1. SSeZn₂ (Pna2₁, #33): r2SCAN+rVV10 density 4.81 g/cm³, energy above competing phases 8 meV/atom, cohesive energy 3.18 eV/atom
2. MgSe (I4̄3m, #217): r2SCAN+rVV10 density 2.62 g/cm³, energy above competing phases 175 meV/atom, cohesive energy 3.56 eV/atom; vs experiment: MgSe (phase not stated): cohesive energy 662 kJ/mol (heats of formation); MgSe (rock salt, Fm-3m): density 4.21 g/cm³
3. Ge₆Nb (P1̄, #2): DFT (r2SCAN) density 6.19 g/cm³, energy above competing phases 108 meV/atom, states at Fermi level 0.14 per eV per atom
4. Co2B (Immm), no spin: DFT (r2SCAN) density 7.81 g/cm³, cohesive energy 5.11 eV/atom, states at Fermi level 1.315 per eV per atom; vs experiment: Co2B (I4/mcm): density 8100 kg/m³
5. PdAuIn2 (Fm-3m): r2SCAN+rVV10 density 12.06 g/cm³, energy above competing phases 91 meV/atom, cohesive energy 3.72 eV/atom, states at Fermi level 0.22 per eV per atom
6. Mg3V2O5 (Immm): r2SCAN+U density 4.40 g/cm³, energy above competing phases 5 meV/atom
7. LaCo2As3 (Pmmn): r2SCAN+rVV10 density 7.61 g/cm³, energy above competing phases 99 meV/atom, cohesive energy 4.56 eV/atom, states at Fermi level 0.43 per eV per atom
8. PtS₆SbV (P2/m, #10): HSE06+D3 density 5.41 g/cm³
9. BiGeS₄ (C2/m, #12): r2SCAN+rVV10 density 4.86 g/cm³, energy above competing phases 71 meV/atom, cohesive energy 3.47 eV/atom
10. Mn2GaGe (I4/mmm): DFT (r2SCAN) density 7.37 g/cm³, energy above competing phases 68 meV/atom, cohesive energy 3.42 eV/atom, states at Fermi level 0.40 per eV per atom
11. Gd₄O₅ (P4₂mc, #105): DFT (r2SCAN) density 7.40 g/cm³, energy above competing phases 72 meV/atom, cohesive energy 6.74 eV/atom
12. LaS₅SiY (P2₁/c, #14): r2SCAN+rVV10 density 4.08 g/cm³, energy above competing phases 95 meV/atom, cohesive energy 5.38 eV/atom
13. NiGaF5 (C2/c): r2SCAN+U density 4.55 g/cm³, energy above competing phases 79 meV/atom
14. FeMn₅Si₂Ti₄ (P2/m, #10): DFT (r2SCAN) density 5.86 g/cm³, cohesive energy 4.45 eV/atom, states at Fermi level 0.55 per eV per atom
15. BiO₅Ti₂ (P4/mmm, #123): r2SCAN+U+rVV10 density 5.57 g/cm³, energy above competing phases 270 meV/atom, states at Fermi level 0.41 per eV per atom
16. Mg₃O₂S (C2/m, #12): r2SCAN+rVV10 density 2.85 g/cm³, energy above competing phases 79 meV/atom, cohesive energy 4.88 eV/atom